thermal Ru ALD (Ru(dmpd)2 + H₂O) on Ru(0001), doses: 10 Pa for 2 s then 100 Pa for 10 s, with 5 s purges, dmpd: 2,4-dimethylpentadienyl by a mean-field microkinetic model on rev-vdW-DF2 (worse than guessing on published processes) (remark: this model missed its lab check; the model has no sink for the precursor's carbon, so any that stays limits growth; self-limited growth) → net Ru growth per cycle (300 °C) 1.2 atoms/nm², net Ru growth per cycle (400 °C) 1.5 atoms/nm²